Calculated properties

When CuO₈S₂Zn (C2/m) (+2.25% equibiaxial strain in (001), other strain components zero) is calculated with r2SCAN, the magnetization M is 0.1 μB per atom.